Simulation summary

Within DFT-HSE06, AgCuAlGaSe4 (No. 6) is found to have an electron effective mass of 0.14 m_e.
Within HISS, MgBiS2Br (No. 12) is found to have an electron effective mass of 0.42 m_e.
A sheet of YZnPS (R-3m) (1 layer) was studied in r²SCAN+D3(BJ) (remark: doubtful), where its electron effective mass equals 0.29 m_e.
Cs2AuH5 (I4mm) was studied in HSEsol, where its electron effective mass equals 0.76 m_e.
Within rVV10, an atomically thin sheet of SnCl2 (No. 12) (2 monolayers) is found to have an electron effective mass of 0.65 m_e.
RhAl3S6 (No. 148) was studied in HISS, where its electron effective mass equals 0.70 m_e.
Within TASK, BaPbHfZrO6 (Cm) is found to have an electron effective mass of 0.65 m_e.
Na2ZnTiSSe3 (No. 8) was studied in BEEF-vdW (remark: doubtful), where its electron effective mass equals 0.80 m_e.